DFT results

a freestanding (112)-oriented tetragonal Hf0.5Zr0.5O2 (P42/nmc) thin film with a thickness of 8 cation layers (1 H2O adsorbed on each side of the slab per 37 Å² cell, Hf and Zr on alternating planes, indexed to a 3.6 × 3.6 × 5.2 Å bulk cell) was studied in LDA on r²SCAN+rVV10 geometries (remark: not checked against measurements; it may have no barrier to the lower form; sensitive to the arrangement of H; only metastable), where its absolute electrostatic potential energy difference between the vacuum regions on either side of the slab equals 0.22 eV.